Computed values

We ran DFT-PBE on SnCSe4 [C2/m, #12] (remark: doubtful: it includes the strain energy of another functional's geometry) and found that its formation energy is 0.3 eV/atom. We ran DFT-PBEsol on GaIn6Te6Se [R3m, #160] and found that its formation energy is -0.3 eV/atom. We ran PET-OMAD-S+D3(BJ) (machine-learned potential) on MgZnSnSe4 [Aem2] and found that its formation energy is -0.6 eV/atom. We ran DFT-PBEsol on CuRh [R-3m, #166] (remark: doubtful: it includes the strain energy of another functional's geometry) and found that its formation energy is 0.1 eV/atom. We ran DFT-r2SCAN on Al3Ti3C5 [P6_3/mmc, #194] and found that its formation energy is -0.7 eV/atom. When SnIn2CdO6 [P-6m2, #187] is calculated with DFT-PBEsol, the formation energy is -1.4 eV/atom. We ran optB88-vdW on Zr2NbTe6 [C2/m, #12] (remark: doubtful: it includes the strain energy of another functional's geometry) and found that its formation energy is -0.7 eV/atom. When Zr4CAs4 [I4/mmm, #139] is calculated with PET-OMAD-S (machine-learned potential), the formation energy is -0.4 eV/atom. When SnNiSrH [P4/nmm, #129] is calculated with vdW-DF2 (remark: doubtful: it includes the strain energy of another functional's geometry), the formation energy is -0.4 eV/atom. When TiCoF6 [Fm-3m, #225] is calculated with DFT-PBEsol (remark: not the ground state), the formation energy is -2.8 eV/atom. We ran DFT-PBE on ordered Mo0.5W0.5N [P-3m1, #164] and found that its formation energy is -0.3 eV/atom. We ran DFT (LDA) on GaBNSb [P-6m2] and found that its formation energy is 0.6 eV/atom. When Ta2Zr3 [P3m1, #156] is calculated with PET-OMAD-S (machine-learned potential), the formation energy is 0.2 eV/atom. We ran r²SCAN+rVV10 on MnCdSe2 [P3m1, #156] (remark: doubtful: it includes the strain energy of another functional's geometry) and found that its formation energy is -0.8 eV/atom. When Li2SbNbO6 [P4/mmm, #123] is calculated with DFT-PBE, the formation energy is -1.9 eV/atom. When In2Sc2YN5 [R3m, #160] is calculated with DFT-r2SCAN (remark: doubtful: it includes the strain energy of another functional's geometry), the formation energy is -1.2 eV/atom. When ordered Ta0.5Nb0.5N [Ama2, #40] is calculated with DFT (LDA) (remark: doubtful: it includes the strain energy of another functional's geometry), the formation energy is -1.6 eV/atom. When InSc2Y3N6 [P3m1, #156] is calculated with PW91 (remark: doubtful: it includes the strain energy of another functional's geometry), the formation energy is -1.7 eV/atom. We ran rev-vdW-DF2 on Si2CGe [P-4m2, #115] and found that its formation energy is 0.3 eV/atom. When Nb4Ta3N7 [C2/m, #12] is calculated with DFT-PBE, the formation energy is -1.1 eV/atom. We ran DFT-PBEsol on Sr2CsAsI2 [P-6m2, #187] and found that its formation energy is -1.5 eV/atom. We ran DFT-PBEsol on Nb2CO [R-3m] and found that its formation energy is -1.3 eV/atom. We ran PW91 on ordered PtGe0.5Si0.5 [Pmn2_1, #31] (remark: doubtful: it includes the strain energy of another functional's geometry) and found that its formation energy is -0.5 eV/atom. When LuYNi4Si4 [C2/m] is calculated with DFT-r2SCAN (remark: doubtful: it includes the strain energy of another functional's geometry), the formation energy is -0.9 eV/atom. We ran SevenNet-l3i5 (machine-learned potential) on PbAl2ZnO6 [P-6m2, #187] and found that its formation energy is -1.5 eV/atom. When InScO3 [P6_3/mmc, #194] is calculated with DFT (LDA), the formation energy is -2.7 eV/atom. We ran DFT-PBEsol on Ba2SrSn3O9 [P4/mmm] and found that its formation energy is -2.3 eV/atom. When FeSi (iron monosilicide) [Fm-3m, #225] is calculated with DFT-PBE (remark: not the ground state), the formation energy is 0.3 eV/atom. Experimentally, FeSi (P213) has a formation enthalpy of -80.3 kJ/mol (298 K). When GeTiO4 [P321] is calculated with rev-vdW-DF2 (remark: doubtful: it includes the strain energy of another functional's geometry), the formation energy is -2.3 eV/atom. We ran optB88-vdW on Sc2Ge2Se5 [P-3m1] and found that its formation energy is -1.1 eV/atom. When ordered As2Se0.5S0.5 [P-3m1, #164] is calculated with vdW-DF, the formation energy is 0.0 eV/atom. When Co7Ru [Cmm2, #35] is calculated with DFT-PBE, the formation energy is 0.1 eV/atom.